First-principles data

a-InGaZnO4 model prepared by cooling at 3 K/ps, metal with a share of the trapped electrons at an O vacancy holding one H (charge -1; with two electrons trapped on metals); HSE06 ΔSCF on r²SCAN geometries (remark: not checked against measurements; a learned potential made the glass; without the cell's charged background, about 0.2 eV higher per unit of positive charge; some sites may ionize in a larger cell; some sites include a lasting rearrangement of the glass; most sites are probably less stable than at charge +1); core-level In 3d binding-energy shift (relative to its element's mean in the defect-free film, mean over 16 sites where that is In): -0.37 eV; core-level In 3d binding-energy shift (relative to its element's mean in the defect-free film, lowest of 16 sites where that is In): -0.67 eV; core-level In 3d binding-energy shift (relative to its element's mean in the defect-free film, highest of 16 sites where that is In): -0.01 eV; core-level In 3d binding-energy shift (relative to its element's mean in the defect-free film, mean over the 4 sites where it's bonded to 3 O): -0.26 eV; core-level In 3d binding-energy shift (relative to its element's mean in the defect-free film, mean over the 4 sites where it's bonded to 4 O): -0.48 eV; core-level In 3d binding-energy shift (relative to its element's mean in the defect-free film, mean over the 4 sites where it's bonded to 5 O): -0.53 eV
α-quartz SiO2, F interstitial defect complexed with a N atom occupying an O lattice site, charge -1, spin 1/2, about C1 symmetry, nucleus: Si with 3 O at 1.66 to 1.72 Å, 1 F at 1.72 Å and 1 N at 1.73 Å, 1.73 Å from the atom with the most spin; HSE06 hybrid DFT (remark: the isotropic part lacks core polarization); principal ²⁹Si hyperfine value (smallest in size): 31.1 MHz; principal ²⁹Si hyperfine value (middle in size): 33.9 MHz; principal ²⁹Si hyperfine value (largest in size): 34.1 MHz
the reaction NH3* → NH2* + H* on Ru(0001) precovered with 1.3 (Cp) per nm², 1.59 nm² cell; harmonic transition-state theory on optB88-vdW//rev-vdW-DF2 (remark: the same calculation in rev-vdW-DF2 missed its lab check on clean surfaces' barriers); log10 of the forward rate constant in s⁻¹ (200 °C): 2.2; log10 of the forward rate constant in s⁻¹ (300 °C): 4.1; log10 of the forward rate constant in s⁻¹ (400 °C): 5.4; log10 of the backward rate constant in s⁻¹ (300 °C, per site at unit coverages): 1.7
baddeleyite-type HfO2, Ni atom occupying a Hf lattice site, charge +1, spin 1/2, about C1 symmetry, nucleus: Hf with 7 O at 2.03 to 2.40 Å, 2.4 Å from the atom with the most spin; PBEsol on HSE06 geometries (remark: a lower, rearranged state exists; the ground state is unsure); net spin on the atom (in its Voronoi cell): -0.007 electrons